First-principles data

According to MACE-MPA-0 (machine-learned potential), VHfS₄ (space group P4̄m2, tetragonal) (remark: doubtful) has a volume of 18.3 Å³/atom.
At the rev-vdW-DF2 level, Ge2SSe (space group P21/m) shows a shortest distance from S to its first shell of neighbours of 2.452 Å and a longest distance from S to its first shell of neighbours of 2.491 Å.
At the r2SCAN+D3(BJ) level, HgMgI₄ (space group P4̄m2, tetragonal) ((001) plane strained biaxially by +0.75%) shows a calculated smallest direct gap of 2.179 eV.
According to PBEsol, AlBi₂ScO₆ (space group R3, rhombohedral) has an elastic constant C13 of 109.8 GPa, an elastic constant C33 of 164.1 GPa, an elastic constant C44 of 54.77 GPa, a Poisson's ratio (Hill average) of 0.339, a longitudinal speed of sound in a polycrystal of 5.480 km/s and a transverse speed of sound in a polycrystal of 2.704 km/s.
According to PBEsol, Ni₃Ru₃ZrSc (space group P4̄m2, tetragonal) (+0.8% strain applied along the [110] axis) has a volume of 13.7 Å³/atom.
At the rSCAN level, alpha-ytterbium(II) hydride (+2% strain applied along the [100] axis) (remark: 4f levels left out) shows an energy relative to the unstrained cell of 1.043 meV/atom and a uniaxial stress, positive in tension of 1.686 GPa.
According to MS2, TiFeH2 (space group Cmmm) (-2.4% biaxial strain in the (001) plane) has a calculated band gap of 0.00 eV.
At the PBEsol+D3 level, a sheet of Sb₂OS₂ (antimony oxysulfide) (+2.4% in-plane uniaxial strain perpendicular to the shortest lattice vector) shows an ionization potential of 5.31 eV.